compound	case	method	remark	initial-state ΔBE(O 1s) vs. the O mean in the defect-free film [eV]	initial-state O 1s core-level binding energy shift relative to the same atom in the defect-free structure [eV]
amorphous oxide of Ga and Zn in the atomic ratio 5:1	O atom (bonded to 3 Ga; 3.03 Å from the defect) at an O vacancy (charge 0; the missing O was bonded to 3 Ga; nearest metals Ga at 1.5 Å, Ga at 1.6 Å, Ga at 2.2 Å, Ga at 3.1 Å and Zn at 3.5 Å)	r²SCAN	not checked against measurements; a learned potential made the glass; with the core hole its sign may differ	-0.39	-0.28
amorphous phase of In-Ga-Zn-O with 4:1:1 cation stoichiometry	O atom (bonded to 2 In and 1 Ga; 3.72 Å from the defect) at an O vacancy (charge 0; the missing O was bonded to 4 In; nearest metals In at 1.8 Å, In at 2.0 Å, In at 2.4 Å, In at 2.7 Å and In at 3.6 Å)	r²SCAN	not checked against measurements; a learned potential made the glass; it may ionize in a larger cell; with the core hole its sign may differ	0.12	-0.30
amorphous In-Ga-Zn oxide (In:Ga:Zn = 3:2:1)	O atom (bonded to 2 In, 1 Ga and 1 Zn; to 1 In, 1 Ga and 1 Zn without the defect; 2.49 Å from the defect) at interstitial H (charge -1; as H on metal; nearest metals In at 1.8 Å, Ga at 2.4 Å, Ga at 2.9 Å, In at 2.9 Å and Zn at 3.0 Å)	r²SCAN	not checked against measurements; a learned potential made the glass; usually not the lowest form at this charge; without the cell's charged background, about 0.2 eV higher per unit of positive charge; with the core hole its sign may differ	-0.20	-0.30
amorphous oxide of Ga and Zn in the atomic ratio 1:1	O atom (bonded to 3 Ga; 3.37 Å from the defect) at an O vacancy (charge +2; the missing O was bonded to 2 Ga and 1 Zn; nearest metals Ga at 3.0 Å, Zn at 3.0 Å, Ga at 3.0 Å, Ga at 3.0 Å and Ga at 3.7 Å)	r²SCAN	not checked against measurements; a learned potential made the glass; includes a lasting rearrangement of the glass; without the cell's charged background, about 0.2 eV higher per unit of positive charge; with the core hole its sign may differ	0.55	0.19
amorphous oxide of In and Ga in the atomic ratio 1:2	O atom (bonded to 1 In and 2 Ga; 3.96 Å from the defect) at interstitial H (charge -1; as H on metal; nearest metals Ga at 1.7 Å, In at 1.9 Å, In at 2.4 Å, Ga at 2.9 Å and Ga at 3.4 Å)	r²SCAN	not checked against measurements; a learned potential made the glass; usually not the lowest form at this charge; without the cell's charged background, about 0.2 eV higher per unit of positive charge; with the core hole its sign may differ	0.04	-0.14
amorphous oxide of Ga and Zn in the atomic ratio 2:1	O atom (bonded to 3 Ga; 3.60 Å from the defect) at interstitial H (charge +1; as a hydroxyl; nearest metals Ga at 2.4 Å, Ga at 2.4 Å, Ga at 2.6 Å, Ga at 2.9 Å and Ga at 2.9 Å)	r²SCAN	not checked against measurements; a learned potential made the glass; includes a lasting rearrangement of the glass; without the cell's charged background, about 0.2 eV higher per unit of positive charge; with the core hole its sign may differ	0.15	0.08
amorphous In-Ga oxide (In:Ga = 2:1)	O atom (bonded to 2 In and 1 Ga; 3.54 Å from the defect) at an O vacancy (charge +2; the missing O was bonded to 1 In and 2 Ga; nearest metals Ga at 2.1 Å, In at 2.2 Å, Ga at 2.6 Å, Ga at 2.8 Å and In at 3.6 Å)	r²SCAN	not checked against measurements; a learned potential made the glass; includes a lasting rearrangement of the glass; without the cell's charged background, about 0.2 eV higher per unit of positive charge; with the core hole its sign may differ	-0.33	-0.07
amorphous In-Ga oxide (In:Ga = 3:1)	O atom (bonded to 3 In; 3.38 Å from the defect) at an O vacancy (charge +2; the missing O was bonded to 3 In; nearest metals In at 2.4 Å, In at 2.6 Å, In at 2.8 Å, In at 2.8 Å and Ga at 2.9 Å)	r²SCAN	not checked against measurements; a learned potential made the glass; without the cell's charged background, about 0.2 eV higher per unit of positive charge; with the core hole its sign may differ	-0.20	0.13
amorphous oxide of In and Ga in the atomic ratio 1:1	O atom (bonded to 2 In and 1 Ga; 2.41 Å from the defect) at interstitial H (charge -1; as H on metal; nearest metals Ga at 1.6 Å, In at 2.0 Å, Ga at 2.7 Å, In at 2.7 Å and Ga at 3.3 Å)	r²SCAN	not checked against measurements; a learned potential made the glass; usually not the lowest form at this charge; without the cell's charged background, about 0.2 eV higher per unit of positive charge; with the core hole its sign may differ	-0.38	-0.21
amorphous phase of In-Ga-Zn-O with 1:4:1 cation stoichiometry	O atom (bonded to 2 Ga and 1 Zn; 3.23 Å from the defect) at interstitial H (charge +1; as a hydroxyl; nearest metals Zn at 2.5 Å, Ga at 2.5 Å, Ga at 2.6 Å, Zn at 2.6 Å and Ga at 2.7 Å)	r²SCAN	not checked against measurements; a learned potential made the glass; without the cell's charged background, about 0.2 eV higher per unit of positive charge; with the core hole its sign may differ	-0.20	0.40
amorphous In2O3	O atom (of a hydroxyl; neighbours In at 2.17 Å (which has 5 O), In at 2.33 Å (6 O), In at 2.43 Å (5 O); H at 0.995 Å; 1.0 Å from the defect) at interstitial H (charge -1; as a hydroxyl; nearest metals In at 2.5 Å, In at 2.6 Å, In at 2.8 Å, In at 2.8 Å and In at 3.0 Å)	r²SCAN	not checked against measurements; a learned potential made the glass; it may ionize in a larger cell; metals trap two of the electrons, and in HSE06 such forms are almost never as stable as charge +1; includes a lasting rearrangement of the glass; without the cell's charged background, about 0.2 eV higher per unit of positive charge; with the core hole its sign may differ	0.50	1.17
amorphous phase of In-Ga-Zn-O with 3:1:2 cation stoichiometry	O atom (bonded to 3 In and 1 Zn; 3.84 Å from the defect) at an O vacancy with one H 3.6 Å away (charge -1; as H on metal; the missing O was bonded to 3 In and 1 Ga; the metals nearest to the vacant site are Zn at 1.5 Å, Ga at 1.6 Å, In at 2.5 Å, Zn at 2.8 Å and Zn at 3.5 Å)	r²SCAN	not checked against measurements; a learned potential made the glass; it may ionize in a larger cell; metals trap two of the electrons, and in HSE06 such forms are almost never as stable as charge +1; without the cell's charged background, about 0.2 eV higher per unit of positive charge; with the core hole its sign may differ	-0.41	-0.12
amorphous oxide of Ga and Zn in the atomic ratio 1:2	O atom (bonded to 3 Zn; 3.93 Å from the defect) at interstitial H (charge -1; as a hydroxyl; nearest metals Zn at 2.3 Å, Zn at 2.4 Å, Zn at 2.4 Å, Zn at 2.7 Å and Ga at 2.9 Å)	r²SCAN	not checked against measurements; a learned potential made the glass; it may ionize in a larger cell; metals trap two of the electrons, and in HSE06 such forms are almost never as stable as charge +1; includes a lasting rearrangement of the glass; without the cell's charged background, about 0.2 eV higher per unit of positive charge; with the core hole its sign may differ	-0.22	0.37
low-density amorphous InGaZnO<sub>4</sub> (4.75 g/cm³)	O atom (bonded to 2 In and 2 Zn; 3.69 Å from the defect) at an O vacancy with one H 4.3 Å away (charge +1; as H on metal; the missing O was bonded to 2 In and 1 Ga; the metals nearest to the vacant site are Ga at 1.9 Å, In at 2.4 Å, In at 2.9 Å, Zn at 3.3 Å and Zn at 4.0 Å)	r²SCAN	not checked against measurements; a learned potential made the glass; without the cell's charged background, about 0.2 eV higher per unit of positive charge; with the core hole its sign may differ	0.39	0.12
amorphous oxide of In and Zn in the atomic ratio 1:1	O atom (bonded to 1 In and 2 Zn; 3.27 Å from the defect) at an O vacancy holding one H (charge +1; as H on metal; the missing O was bonded to 1 In and 2 Zn; nearest metals Zn at 1.8 Å, Zn at 1.9 Å, In at 2.4 Å, In at 3.4 Å and Zn at 3.5 Å)	r²SCAN	not checked against measurements; a learned potential made the glass; without the cell's charged background, about 0.2 eV higher per unit of positive charge; with the core hole its sign may differ	-0.23	-0.02
amorphous oxide of Ga and Zn in the atomic ratio 1:5	O atom (bonded to 1 Ga and 2 Zn; to 1 Ga and 3 Zn without the defect; 2.82 Å from the defect) at an O vacancy holding two H (charge 0; as two H on metals; the missing O was bonded to 1 Ga and 3 Zn; nearest metals Ga at 1.8 Å, Zn at 2.0 Å, Zn at 2.7 Å, Zn at 2.8 Å and Zn at 3.1 Å)	r²SCAN	not checked against measurements; a learned potential made the glass; with the core hole its sign may differ	-0.28	0.01
amorphous phase of In-Ga-Zn-O with 1:3:6 cation stoichiometry	O atom (bonded to 1 Ga and 2 Zn; to 1 In, 1 Ga and 2 Zn without the defect; 3.07 Å from the defect) at an O vacancy holding one H (charge +1; as H on metal; the missing O was bonded to 1 In, 1 Ga and 2 Zn; nearest metals Zn at 1.9 Å, Zn at 2.0 Å, Ga at 2.4 Å, In at 2.4 Å and Zn at 2.9 Å)	r²SCAN	not checked against measurements; a learned potential made the glass; without the cell's charged background, about 0.2 eV higher per unit of positive charge; with the core hole its sign may differ	-0.23	-0.08
amorphous phase of In-Ga-Zn-O with 2:1:1 cation stoichiometry	O atom (bonded to 3 In and 1 Ga; 3.52 Å from the defect) at interstitial H (charge +1; as a hydroxyl; nearest metals Ga at 2.4 Å, Ga at 2.6 Å, Ga at 2.8 Å, In at 3.1 Å and Zn at 3.1 Å)	r²SCAN	not checked against measurements; a learned potential made the glass; without the cell's charged background, about 0.2 eV higher per unit of positive charge; with the core hole its sign may differ	0.23	0.05
amorphous phase of In-Ga-Zn-O with 2:1:3 cation stoichiometry	O atom (bonded to 1 In and 3 Zn; to 2 In and 2 Zn without the defect; 3.73 Å from the defect) at an O vacancy holding one H (charge -1; as H on metal; the missing O was bonded to 3 In and 1 Zn; nearest metals In at 2.0 Å, In at 2.1 Å, Zn at 2.4 Å, Zn at 3.2 Å and Zn at 3.2 Å)	r²SCAN	not checked against measurements; a learned potential made the glass; it may ionize in a larger cell; metals trap two of the electrons, and in HSE06 such forms are almost never as stable as charge +1; includes a lasting rearrangement of the glass; without the cell's charged background, about 0.2 eV higher per unit of positive charge; with the core hole its sign may differ	-0.35	0.07
amorphous phase of In-Ga-Zn-O with 2:3:1 cation stoichiometry	O atom (bonded to 1 In and 2 Ga; 3.26 Å from the defect) at an O vacancy (charge +2; the missing O was bonded to 2 In, 1 Ga and 1 Zn; nearest metals In at 2.0 Å, Zn at 2.0 Å, In at 2.4 Å, Ga at 2.6 Å and Ga at 3.6 Å)	r²SCAN	not checked against measurements; a learned potential made the glass; without the cell's charged background, about 0.2 eV higher per unit of positive charge; with the core hole its sign may differ	-0.06	-0.27
amorphous oxide of In and Zn in the atomic ratio 1:5	O atom (bonded to 4 Zn; 3.77 Å from the defect) at interstitial H (charge -1; as a hydroxyl; nearest metals Zn at 2.4 Å, Zn at 2.4 Å, In at 2.6 Å, Zn at 2.7 Å and In at 2.9 Å)	r²SCAN	not checked against measurements; a learned potential made the glass; it may ionize in a larger cell; metals trap two of the electrons, and in HSE06 such forms are almost never as stable as charge +1; without the cell's charged background, about 0.2 eV higher per unit of positive charge; with the core hole its sign may differ	0.09	0.12
amorphous phase of In-Ga-Zn-O with 10:1:1 cation stoichiometry	O atom (bonded to 3 In and 1 Ga; to 2 In and 1 Ga without the defect; 3.19 Å from the defect) at an O vacancy with one H 2.6 Å away (charge -1; as H on metal; the missing O was bonded to 3 In; the metals nearest to the vacant site are In at 1.9 Å, In at 2.2 Å, In at 2.3 Å, In at 2.9 Å and Zn at 3.2 Å)	r²SCAN	not checked against measurements; a learned potential made the glass; it may ionize in a larger cell; metals trap two of the electrons, and in HSE06 such forms are almost never as stable as charge +1; without the cell's charged background, about 0.2 eV higher per unit of positive charge; with the core hole its sign may differ	0.43	0.18
amorphous In-Ga-Zn oxide (In:Ga:Zn = 2:1:2)	O atom (bonded to 2 In and 1 Ga; to 1 In, 1 Ga and 2 Zn without the defect; 2.87 Å from the defect) at an O vacancy (charge +2; the missing O was bonded to 2 In, 1 Ga and 1 Zn; nearest metals Ga at 1.6 Å, Zn at 2.1 Å, In at 2.6 Å, In at 2.8 Å and Zn at 3.4 Å)	r²SCAN	not checked against measurements; a learned potential made the glass; without the cell's charged background, about 0.2 eV higher per unit of positive charge; with the core hole its sign may differ	-0.06	-0.12
amorphous In-Ga-Zn oxide (In:Ga:Zn = 1:1:2)	O atom (bonded to 1 In, 2 Ga and 1 Zn; 3.16 Å from the defect) at interstitial H (charge -1; as a hydroxyl; nearest metals Zn at 2.5 Å, Ga at 2.5 Å, Zn at 2.6 Å, Ga at 2.7 Å and Zn at 2.8 Å)	r²SCAN	not checked against measurements; a learned potential made the glass; metals trap two of the electrons, and in HSE06 such forms are almost never as stable as charge +1; includes a lasting rearrangement of the glass; without the cell's charged background, about 0.2 eV higher per unit of positive charge; with the core hole its sign may differ	0.78	0.00
amorphous oxide of In and Zn in the atomic ratio 2:1	O atom (bonded to 3 In and 1 Zn; 3.26 Å from the defect) at interstitial H (charge +1; as a hydroxyl; nearest metals Zn at 2.4 Å, In at 2.8 Å, In at 2.8 Å, In at 2.9 Å and In at 3.2 Å)	r²SCAN	not checked against measurements; a learned potential made the glass; without the cell's charged background, about 0.2 eV higher per unit of positive charge; with the core hole its sign may differ	0.34	0.12
amorphous In-Zn oxide (In:Zn = 5:1)	O atom (bonded to 4 In; 3.00 Å from the defect) at an O vacancy holding one H (charge -1; as H on metal; the missing O was bonded to 3 In; nearest metals In at 1.9 Å, In at 2.0 Å, In at 3.4 Å, In at 3.5 Å and Zn at 3.5 Å)	r²SCAN	not checked against measurements; a learned potential made the glass; it may ionize in a larger cell; metals trap two of the electrons, and in HSE06 such forms are almost never as stable as charge +1; without the cell's charged background, about 0.2 eV higher per unit of positive charge; with the core hole its sign may differ	0.06	0.08
amorphous phase of In-Ga-Zn-O with 5:1:6 cation stoichiometry	O atom (bonded to 1 Ga and 3 Zn; 3.06 Å from the defect) at an O vacancy with one H 2.7 Å away (charge -1; as H on metal; the missing O was bonded to 1 In, 1 Ga and 1 Zn; the metals nearest to the vacant site are Ga at 1.6 Å, Zn at 1.7 Å, In at 2.3 Å, Zn at 3.2 Å and Zn at 3.7 Å)	r²SCAN	not checked against measurements; a learned potential made the glass; it may ionize in a larger cell; metals trap two of the electrons, and in HSE06 such forms are almost never as stable as charge +1; without the cell's charged background, about 0.2 eV higher per unit of positive charge; with the core hole its sign may differ	0.36	-0.42
amorphous oxide of In and Ga in the atomic ratio 1:5	O atom (bonded to 3 Ga; 2.71 Å from the defect) at an O vacancy (charge +2; the missing O was bonded to 4 Ga; nearest metals Ga at 2.2 Å, Ga at 2.3 Å, Ga at 3.1 Å, Ga at 3.1 Å and Ga at 3.1 Å)	r²SCAN	not checked against measurements; a learned potential made the glass; includes a lasting rearrangement of the glass; without the cell's charged background, about 0.2 eV higher per unit of positive charge; with the core hole its sign may differ	-0.07	0.00
amorphous Ga2O3	O atom (bonded to 3 Ga; 3.93 Å from the defect) at an O vacancy holding two H (charge +2; as one H on metal and a hydroxyl; the missing O was bonded to 3 Ga; nearest metals Ga at 1.7 Å, Ga at 2.1 Å, Ga at 2.9 Å, Ga at 3.3 Å and Ga at 3.4 Å)	r²SCAN	not checked against measurements; a learned potential made the glass; without the cell's charged background, about 0.2 eV higher per unit of positive charge; with the core hole its sign may differ	-0.68	0.10
amorphous In-Ga-Zn oxide (In:Ga:Zn = 1:3:2)	O atom (bonded to 3 Ga; 2.96 Å from the defect) at an O vacancy (charge 0; the missing O was bonded to 1 In and 2 Ga; nearest metals Ga at 1.8 Å, In at 1.8 Å, Ga at 2.8 Å, Ga at 3.3 Å and Zn at 3.3 Å)	r²SCAN	not checked against measurements; a learned potential made the glass; with the core hole its sign may differ	0.71	-0.04
amorphous In-Ga-Zn oxide (In:Ga:Zn = 3:1:1)	O atom (bonded to 2 In and 1 Zn; 3.50 Å from the defect) at an O vacancy with one H 2.2 Å away (charge -1; as H on metal; the missing O was bonded to 2 In and 1 Zn; the metals nearest to the vacant site are In at 1.6 Å, Zn at 1.7 Å, In at 2.4 Å, Ga at 3.3 Å and In at 3.5 Å)	r²SCAN	not checked against measurements; a learned potential made the glass; it may ionize in a larger cell; metals trap two of the electrons, and in HSE06 such forms are almost never as stable as charge +1; without the cell's charged background, about 0.2 eV higher per unit of positive charge; with the core hole its sign may differ	-0.28	0.10